{"formula": "potassium americium chloride KAm2Cl6", "sg": "P-31m, trigonal", "xc": "r2SCAN+rVV10", "formation energy [eV per atom]": -2.4}
{"formula": "CeYBiO2", "sg": "I4mm", "xc": "r²SCAN", "average volume per atom [Å³ per atom]": 21}
{"formula": "rubidium copper manganese telluride RbCuMnTe2", "sg": "I-4m2, tetragonal", "xc": "r2SCAN+rVV10", "hole effective mass in the ab plane [mₑ]": 0.47}
{"formula": "bismuth ruthenium oxide Bi2RuO6", "sg": "P42/mnm, tetragonal", "xc": "r²SCAN", "average Bader charge of Bi [e]": 2.16, "average Bader charge of Ru [e]": 2.10, "average Bader charge of O [e]": -1.07}
{"formula": "Sr2Zn3Ga2", "sg": "C2/m", "xc": "r²SCAN", "remark": "metallic, and in good metals electrons carry most of the heat", "Pugh ratio (K/G)": 1.96, "longitudinal speed of sound [km/s]": 3.80, "transverse sound velocity [km/s]": 2.09, "average sound speed v_avg [km/s]": 2.33, "θD [K]": 240, "minimum lattice thermal conductivity [W/(m·K)]": 0.53}
{"formula": "PaIBr3", "sg": "C2/m, monoclinic", "xc": "r2SCAN+rVV10 shifted to the HSE06 gap", "refractive index extrapolated to infinite wavelength": 1.91, "electronic contribution to the dielectric constant": 3.63, "index of refraction n for 589 nm light": 1.95, "static electronic birefringence": 0.099, "birefringence Δn at 589 nm": 0.111, "photon energy hν at the 1 per micron onset of direct absorption [eV]": 3.11}
{"formula": "C6H12Cl2MnN4O2", "sg": "P21/c, monoclinic", "xc": "r2SCAN+rVV10", "electron band mass [mₑ]": 15.00}
{"formula": "scandium uranium selenide ScUSe3", "sg": "Cmcm, orthorhombic", "xc": "r²SCAN", "minimum Sc–Se interatomic distance [angstrom]": 2.63, "minimum U–Se interatomic distance [angstrom]": 2.91}